According to DFT (PBEsol), orthorhombic Mn4Fe3NiGe4 [Imm2] has a mean interatomic distance between nickel and its 11 nearest neighbouring atoms of 2.544 Å.

At the r2SCAN meta-GGA level, a freestanding sheet of SiAsS shows an E_vac − E_CBM of 3.77 eV.

At the r2SCAN meta-GGA level, a neutral Au vacancy in SrAuSbSe3 [P21/m] (24-atom cell) shows an average outward relaxation of the first-neighbor shell around the defect of -0.337 Å and a largest displacement of a host atom of 0.578 Å.

According to r2SCAN meta-GGA, Cd substituting for Al in Nb6WAl [Pm-3] (1 in 4) has a cell parameter a of 5.207 Å, an average nearest-neighbor distance at the 12-coordinate dopant site of 2.965 Å and a relative change in mean atomic volume of 0.659 %.

At the PET-OMat-S (machine-learned potential) level, triclinic CsAgRuBrCl5 [P1] shows an incompressibility of 10 GPa.

At the MACE-MPA-0 (machine-learned potential) level, the (110) surface of half-Heusler ThRhSb (4.7 Å film) shows a γ_surf of 1.00 J/m².

At the r2SCAN meta-GGA level, a neutral Nb vacancy (site 4 of 5) in Nb14WZn [P4/mmm] (32-atom cell, from the pure elements) shows a defect formation enthalpy ΔHf of 3.31 eV.

At the PET-OMat-S (machine-learned potential) level, a neutral gallium vacancy (V_Ga) in monoclinic ordered Ga0.25Al0.75As0.5P0.5 [Pm] (32-atom cell, from the pure elements) shows a defect formation enthalpy ΔHf of 4.39 eV.

At the DFT (PBEsol) level, V2CoPd [P4/mmm] shows an elastic Debye temperature θD of 471.1 K.

According to HSE06 hybrid DFT, the (100) surface of CdSbP [C2] (4.4 Å film) has an E_vac − E_CBM of 3.25 eV.

According to r2SCAN meta-GGA, a neutral Se-on-Te antisite (next to 3 Pb and 3 Sn) in Pb2SnSeTe2 [P3m1] (24-atom cell) has an average outward relaxation of the first-neighbor shell around the defect of -0.077 Å and a largest displacement of a host atom of 0.234 Å.

According to r2SCAN meta-GGA, a nickel substitutional on rhodium (Ni_Rh) in half-Heusler ScRhTe (1 in 8) has a cell parameter a of 6.262 Å, an average nearest-neighbor distance at the 8-coordinate dopant site of 2.685 Å and a relative change in mean atomic volume of -0.672 %.

According to TM, the (11-20) surface of hexagonal HfTe [P-6m2] (9.2 Å film) has a mean density of states in a window of roughly ±0.2 eV centred on EF of 0.602 states/eV per atom.

At the DD-r²SCANH level, a tungsten substitutional on molybdenum (W_Mo) (site 2 of 2) in rhombohedral Ba3MoO6 [R-3] (1 in 4) shows a computed largest eigenvalue gap in the neighborhood of the Fermi level of 4.765 eV and a computed ε(lowest unoccupied) − ε(highest occupied) of 4.765 eV.

According to r2SCAN meta-GGA, tetragonal La2Ir4InAs3 [P-4m2] has a mean density of states in a window of roughly ±0.4 eV centred on EF of 0.462 states/eV per atom.

According to HSE06 hybrid DFT, the (001) surface of NiCu [I41/amd] (8.7 Å film) (remark: doubtful: it includes the strain energy of another functional's geometry) has a γ_surf of 0.46 J/m².